LaNiO$_6$RuSr (Pc, no. 7) by r2SCAN+U → formation energy from the elements -2.40 eV/atom
Mg$_2$Mn$_3$O$_8$ (P6$_3$mc, no. 186) by r2SCAN+U → modulus of elasticity in shear 74 GPa, Young's modulus 192 GPa
B$_4$YZr (P6/mmm, no. 191) by the RPA on formation and cohesion (on r2SCAN's orbitals) → RPA atomization energy per atom 6.29 eV/atom
GaAl2P3 (Imm2), temperature: 300, grain: 20, mass of: Ga, mass: 114.8 by Boltzmann equation in the hybrid HSE06, with Ga's mass set to 114.8 → average lattice thermal conductivity at 300 K from the Boltzmann transport equation (HSE06, mass of one element changed) 41.01 W/mK, κ$_L$ along the highest-κ$_L$ direction with one element's mass modified (BTE, HSE06, 300 K) 50.32 W/mK, lowest directional κ$_L$ at 300 K from the HSE06 phonon Boltzmann transport equation with one element's mass modified 36.08 W/mK, HSE06 BTE anisotropy factor of κ$_{lat}$ (max/min over directions) at T = 300 K with the mass of one atomic species changed 1.39, average κ$_L$ without isotope scattering at 300 K (HSE06 BTE, one element's mass modified) 42.19 W/mK, HSE06-BTE average phonon linewidth normalized by frequency at 300 K with mass substitution on one element 0.46 %
rock-salt HoSe (Fm-3m) by r²SCAN (remark: 4f moments left out) → magnetic moment per atom 0.00 μ_B/atom
NTi$_2$Zn (P6$_3$/mmc, no. 194), spin-orbit: if heavy by linear response in r2SCAN → electron-phonon coupling parameter λ$_{el}$-ph 0.458
B$_3$Fe$_5$ (I4/mcm, no. 140) by GGA-PBEsol → mean current spin polarization ⟨P⟩ (e-ph scattering only) 22 %, max. current spin polarization P$_{max}$ over all directions (e–ph scattering only) 22 %, magnitude of the mean phonon-limited current spin polarization 22 %, phonon-limited resistivity along the most conductive direction at 300 K 43.82 μΩ·cm
AsHfSe(011) (Immm, no. 71) by r²SCAN → vacuum work function 5.02 eV
Au$_3$Ba$_3$Pd$_2$ (P$\bar{6}$2m, no. 189) by r²SCAN → width of the photon-energy range with indefinite permittivity 0.00 eV, CIELAB chroma 7, color coordinate L* 69, a* -1, b* color value (+ yellow, − blue) 7, minimum ħω_p over polarizations 2.52 eV
Hf$_6$NZr$_3$(110) (Cmc2$_1$, no. 36) by r²SCAN → vacuum work function 3.59 eV
FMoO$_4$Tb(010) (P2$_1$/c, no. 14) by r²SCAN → specific surface energy 0.50 J m⁻²
C$_2$Ga$_2$TaV$_3$ (P3m1, no. 156) by r²SCAN → B$_0$ 191 GPa
Hg$_4$In$_3$(10$\bar{3}$) (P$\bar{1}$, no. 2) by r²SCAN → vacuum work function 3.98 eV
NTa$_3$Zn (Cmcm, no. 63) by r²SCAN → mass per unit volume 14.61 g cm⁻³, E$_{compound}$ − E$_{competing}$ phases 80 meV per atom, cohesive energy 6.60 eV/atom, density of states at the Fermi level 0.34 per eV per atom
BaLi$_2$S$_4$Si (I$\bar{4}$2m, no. 121) by DD-r2SCANH with spin-orbit coupling → calculated bandgap energy 4.52 eV
As$_2$Mg$_2$Zn (P3m1, no. 156) by r²SCAN → optical dielectric constant calculated with r2SCAN 10.83
ErNiRh2B (P4/mmm), (111) surface, no spin by r²SCAN → specific surface energy 2.22 J m⁻²
C$_2$ErW (Pnma, no. 62) by r²SCAN → mass per unit volume 12.26 g cm⁻³, E$_{compound}$ − E$_{competing}$ phases -1 meV per atom, density of states at the Fermi level 0.28 per eV per atom
MnPt (P4/mmm, no. 123) by r2SCAN, from the optical spectrum → plasma frequency of the Drude term 2.63 eV
O$_5$PSnV (P$\bar{1}$, no. 2) by r2SCAN+U → average volume per atom 12.7 A^3/atom
Ba$_2$CeO$_6$Pt (Fm$\bar{3}$m, no. 225) by r²SCAN → modulus of elasticity in shear 67 GPa, Young's modulus 176 GPa
CdIn4P4S (R3m) by r²SCAN → average volume per atom 25.7 A^3/atom
CdBe4Te5 (I-4m2) by r²SCAN → BTE-calculated LTC along the a axis at 300 K using r2SCAN 13.77 W/mK, lattice contribution to the thermal conductivity along b at 300 K (Boltzmann transport, r2SCAN meta-GGA) 13.77 W/mK, κ$_{ph}$ ∥ c (300 K, BTE, r2SCAN) 5.27 W/mK, r2SCAN BTE mean free path Λ$_{50}$ at 50% thermal conductivity accumulation at 300 K 55.3 nm, κ$_L$ (avg., isotopically pure, 300 K, r2SCAN-BTE) 11.94 W/mK, four-phonon scattering fraction for heat-carrying modes at 300 K from the Boltzmann transport equation with r2SCAN 10.1 %
ordered ZnGeAs$_{0.5}$P$_{1.5}$ (C2, no. 5), temperature: 300, grain: 50, mass of: As, mass: 31.0 by Boltzmann equation in r2SCAN+rVV10, with As's mass set to 31 → share of κ$_{lat}$ due to interband phonon tunnelling at 300 K (r2SCAN, Boltzmann equation, mass substitution on one element) 0.30 %, four-phonon contribution to the total scattering rate of heat-carrying phonons at 300 K with one element's mass modified (BTE, r2SCAN) 10.1 %, phonon MFP at 50% κ$_L$ accumulation at 300 K from the r2SCAN BTE with the atomic mass of one element modified 428.1 nm, a-axis lattice thermal conductivity κ$_{lat}$ at 300 K with mass substitution on one element (r2SCAN, phonon BTE) 39.73 W/mK, κ$_L$ along b at 300 K (r2SCAN, phonon BTE, modified mass for one element) 36.36 W/mK, phonon thermal conductivity in the c direction at 300 K from the BTE with r2SCAN force constants and one element assigned a different mass 39.24 W/mK
K2V3O8 (P4bm) by r²SCAN → average volume per atom 15.9 A^3/atom
M'-type O$_4$TaY by HSE (remark: without LO-TO splitting) → highest phonon wavenumber at q = 0 (without LO–TO splitting) 827 1/cm; vs measured: highest zone-centre phonon 818 cm⁻¹ (M' (modified monoclinic), powder, Raman-active modes only, Raman spectroscopy)
LiMg$_6$ (P6$_3$/m, no. 176), spin-orbit: if heavy by anisotropic Eliashberg theory in r2SCAN → superconducting transition temperature from anisotropic Eliashberg theory in r2SCAN, including any correction for spin-orbit coupling 0.0 K
In3SbTe3 (Cm), carriers: electrons by HSE06 with spin-orbit coupling where it matters, at 300 K → m*$_{DOS}$,e (HSE06) 0.10 m_e
C$_6$NbZr$_5$ (C2/m, no. 12) by r²SCAN → r2SCAN superconducting coherence length in the clean limit 2003 nm, intrinsic London penetration depth calculated with r²SCAN 53 nm, λ⟨ω²⟩ (r2SCAN) 884 meV², logarithmic average phonon frequency ω$_{log}$ in r2SCAN 37.6 meV
Cd$_2$Se$_3$Zn (Imm2, no. 44) by r2SCAN+rVV10 → B$_0$ 58 GPa
Y3GaO (Pnma) by r²SCAN → magnetic moment per atom 0.25 μ_B/atom
MgSnO3 (R3c) by at 0 K, r2SCAN → largest component of the clamped Pockels tensor 2.39 pm/V, max. n³r^S 17.3 pm/V, maximum clamped electro-optic figure of merit n³r/ε (ε along the field) 1.43 pm/V